Calculated properties

Ti3NbIn (space group #63) by r2SCAN with spin–orbit coupling → orbital moments (spins along a, In) -0.003 μB, orbital moments (spins along c, In) -0.002 μB